compound & system & functional & remark & stable charge state across the In0.5Ga0.5As band gap [e] \\
\hline
As vacancy with added N near the interface of Al2O3 on In0.5Ga0.5As(001) terminated by arsenic & in the In0.5Ga0.5As, 1.1 Å away from interface 1 with Al2O3, top (001) face, arsenic termination & HISS & one site in one model; shallow levels aren't counted & 0.00 \\